Within CHGNet 0.3.0 (machine-learned potential), La2IrIn8 (space group P4/mmm) (+2.4% biaxial strain in the (001) plane) is found to have a ΔE vs. the undeformed cell of 2.616 meV atom⁻¹ and an average in-plane stress (tensile positive) of 0.713 GPa.

Within CHGNet 0.3.0 (machine-learned potential), Cr2S3 (space group R-3) (+0.8% uniaxial strain along [0001]) is found to have a ΔE vs. the undeformed cell of 0.146 meV atom⁻¹ and a uniaxial tensile stress (negative in compression) of 0.377 GPa.

Within PET-OMat-S (machine-learned potential), TiNbTa2Si8 (space group C222) (-3.6% biaxial strain in the (010) plane, other dimensions held) is found to have a ΔE vs. the undeformed cell of 63.09 meV atom⁻¹ and an average in-plane stress (tensile positive) of -21.04 GPa.

Within GFN1-xTB (tight binding), Pb5Se2Te3 (space group C2/m) (+1% biaxial strain in the (001) plane, other dimensions held) is found to have a ΔE vs. the undeformed cell of 4.301 meV atom⁻¹ and an average in-plane stress (tensile positive) of 2.352 GPa.

GeSi2N4 (space group R3m) (-3% uniaxial strain along [0001]) was studied in PET-OMat-S (machine-learned potential), where its ΔE vs. the undeformed cell equals 16.43 meV atom⁻¹ and its uniaxial tensile stress (negative in compression) equals -19.64 GPa.

Within PBE+D3(BJ), Sb2As2Se3Te3 (space group Pm) (-1.2% uniaxial strain along [100]) is found to have a ΔE vs. the undeformed cell of 0.410 meV atom⁻¹ and a uniaxial tensile stress (negative in compression) of -0.399 GPa.

Within PET-OMat-S (machine-learned potential), Na5Sb5P6H2 (space group Cm) (+4.5% shear strain between [100] and [010]) is found to have a ΔE vs. the undeformed cell of 1.698 meV atom⁻¹ and a τ of 0.507 GPa.

Within SevenNet-l3i5 (machine-learned potential), BaSr2MgGe2O8 (space group P-3m1) (-4.5% biaxial strain in the (0001) plane) is found to have a ΔE vs. the undeformed cell of 38.21 meV atom⁻¹ and an average in-plane stress (tensile positive) of -10.20 GPa.

Sn3GeO8 (space group Cmmm) (-1% uniaxial strain along [010]) was studied in rigid-ion Morse (force field), where its ΔE vs. the undeformed cell equals 1.541 meV atom⁻¹ and its uniaxial tensile stress (negative in compression) equals -4.432 GPa.

Cd2SSe (space group P3m1) (+0.75% biaxial strain in the (0001) plane) was studied in SevenNet-l3i5 (machine-learned potential), where its ΔE vs. the undeformed cell equals 0.778 meV atom⁻¹ and its average in-plane stress (tensile positive) equals 0.593 GPa.

Within PET-OMAD-S (machine-learned potential), cubic BaTiO3 (space group Pm-3m) (-1.5% uniaxial strain along [111]) is found to have a ΔE vs. the undeformed cell of 2.676 meV atom⁻¹ and a uniaxial tensile stress (negative in compression) of -4.615 GPa.

CuGaSSe (space group Pmm2) (-2% biaxial strain in the (001) plane) was studied in PET-OMAD-S+D3(BJ) (machine-learned potential), where its ΔE vs. the undeformed cell equals 4.409 meV atom⁻¹ and its average in-plane stress (tensile positive) equals -1.858 GPa.

rutile (TiO2) (-1% uniaxial strain along [100]) was studied in DFT (PBEsol), where its ΔE vs. the undeformed cell equals 0.442 meV atom⁻¹ and its uniaxial tensile stress (negative in compression) equals -1.194 GPa.

Within PET-OMat-S+D3(BJ) (machine-learned potential), berndtite (SnS2) (space group P-3m1) (-2.4% biaxial strain in the (0001) plane) is found to have a ΔE vs. the undeformed cell of 13.76 meV atom⁻¹ and an average in-plane stress (tensile positive) of -3.948 GPa.

Within CHGNet 0.3.0+D3(BJ) (machine-learned potential), K10N3I (space group P-6m2) (+3.6% uniaxial strain along [0001], other dimensions held) is found to have a ΔE vs. the undeformed cell of 3.088 meV atom⁻¹ and a uniaxial tensile stress (negative in compression) of 0.777 GPa.

Within PET-OMat-S (machine-learned potential), a sheet of VTe2 (+1.5% uniaxial strain in its plane, at right angles to a shortest lattice vector) is found to have a ΔE vs. the undeformed cell of 1.094 meV atom⁻¹ and a uniaxial stress as force per unit width (positive for tension) of 0.618 N/m.